Calculations on a C atom (bonded to O and 2 C) of intact adsorbed acetylacetone (enol) on hydroxylated wurtzite ZnO(0001), with 5.6 bridging OH per nm² (coverage 0.92 per nm²) with r2SCAN on r2SCAN+rVV10 geometries (remark: the slab has an unscreened polarization field; at best metastable, as a reacted form is lower; a bond of the surface opens) yield a ground-state QTAIM charge of C of 0.70 e.